LAK on r2SCAN geometries predicts that the 18 In atoms in amorphous mixed oxide of indium, gallium and zinc in the atomic proportions 1:2:1 (defect-free, quenched sample 8) (remark: such values missed their lab check, which had only other elements; a learned potential made the glass) has an overall mean magnitude of the ¹¹⁵In NMR quadrupolar coupling C_Q of 215 MHz, an average absolute nuclear quadrupole coupling constant (C_Q) of ¹¹⁵In for the 7 sites with 5-fold oxygen coordination of 257 MHz and an average absolute nuclear quadrupole coupling constant (C_Q) of ¹¹⁵In for the 11 sites with 6-fold oxygen coordination of 189 MHz.

LAK on r2SCAN geometries predicts that the 24 In atoms in amorphous InGaO_x (In/Ga = 1/2) (defect-free, quenched sample 4) (remark: such values missed their lab check, which had only other elements; a learned potential made the glass) has an overall mean magnitude of the ¹¹⁵In NMR quadrupolar coupling C_Q of 203 MHz, an average absolute nuclear quadrupole coupling constant (C_Q) of ¹¹⁵In for the 10 sites with 5-fold oxygen coordination of 210 MHz and an average absolute nuclear quadrupole coupling constant (C_Q) of ¹¹⁵In for the 13 sites with 6-fold oxygen coordination of 198 MHz.

LAK on r2SCAN geometries gives the 36 In atoms in amorphous InZnO_x (In/Zn = 1/1) (defect-free, quenched sample 5) (remark: such values missed their lab check, which had only other elements; a learned potential made the glass) an overall mean magnitude of the ¹¹⁵In NMR quadrupolar coupling C_Q of 177 MHz, an average absolute nuclear quadrupole coupling constant (C_Q) of ¹¹⁵In for the 16 sites with 5-fold oxygen coordination of 198 MHz and an average absolute nuclear quadrupole coupling constant (C_Q) of ¹¹⁵In for the 19 sites with 6-fold oxygen coordination of 157 MHz.